Simulation summary

SnCuO2 (P4mm, No. 99), two-dimensional (2D) nanosheet, N = 4 layers; rVV10 (remark: doubtful: the k-mesh, or the interpolation on it, may be too coarse); vacuum work function 4.96 eV
Ga4PN3 (P-43m, No. 215), neutral vacancy on the phosphorus sublattice, relative to the pure elements, supercell of 64 atoms; DFT (PBE) (remark: doubtful: it includes the strain energy of another functional's geometry); formation energy E_f 0.63 eV